Ag2Ca2SiO5 [P-1]
functional: r2SCAN
total magnetic moment per atom: 0.00 μB/atom